Calculated properties

| crystal | space group | functional | formation energy [eV/atom] |
|---|---|---|---|
| Rb3SeF7 | P4/mbm | r²SCAN | -2.5 |
| C18H12N4 | P-1, triclinic | r2SCAN+rVV10 | 0.1 |
| SSbSc2 | R-3m, rhombohedral | r²SCAN | -1.6 |
| Rb2Rh3Se4 | Fmmm, orthorhombic | r2SCAN+rVV10 | -0.7 |
| MgGa2Bi | P4/mmm | r²SCAN | 0.1 |
| Ge3La2Rh | Pmm2, orthorhombic | r²SCAN | -0.9 |
| Ga2LaSn2 | Cmcm, orthorhombic | r²SCAN | -0.4 |
| Ca2MnV2O8·2H2O | P-1, triclinic | r2SCAN+U | -2.3 |
| H6Li4Zn | Cc, monoclinic | r²SCAN | -0.3 |
| PtZn2 | Pnma | r²SCAN | -0.5 |
| Zr2Ru | P4/mmm | r²SCAN | -0.5 |
| Br6CdCl2Na6 | Fm-3m, cubic | r2SCAN+rVV10 | -1.7 |
| Ba4S2SeTe | P2/m, monoclinic | r2SCAN+rVV10 | -2.3 |
| CaCl6KY | P-31c, trigonal | r2SCAN+rVV10 | -2.7 |
| Ca5Mg2Zn | Pbam | r²SCAN | -0.1 |
| Br10IrY6 | P-1, triclinic | r2SCAN+rVV10 | -1.9 |
| CuTa5W4 | P4/mmm, tetragonal | r²SCAN | 0.0 |
| Y5TaN6 | C2/m | r²SCAN | -1.8 |
| Br6GaNaPb2 | R3, rhombohedral | r2SCAN+rVV10 | -1.0 |
| BaCaMg2Rh | P4/mmm, tetragonal | r²SCAN | -0.2 |
| BiK3Pm2Se6 | C2/m, monoclinic | r2SCAN+rVV10 | -1.7 |
| Al9LaPt2 | I41/amd, tetragonal | r²SCAN | -0.6 |
| C8H8O4W | Aea2, orthorhombic | r2SCAN+rVV10 | -0.3 |
| B2K3O6Pu | C2/m, monoclinic | r2SCAN+U | -2.7 |
| B2Ru5ScZr2 | P4/mbm, tetragonal | r²SCAN | -0.6 |
| Cl5CuPt | C2/c, monoclinic | r2SCAN+U+rVV10 | -0.6 |
| BaLaNi2 | Amm2, orthorhombic | r²SCAN | -0.1 |
| Ta5Pt | C2/m | r²SCAN | -0.3 |
| Sc6As2SeS3 | C2/m | r²SCAN | -1.9 |
| BTeZr3 | Cmcm, orthorhombic | r²SCAN | -0.8 |
| B3Co10Mn | Fm-3m, cubic | r²SCAN | -0.1 |
| CoCrCuF6 | P-31c, trigonal | r2SCAN+U | -2.3 |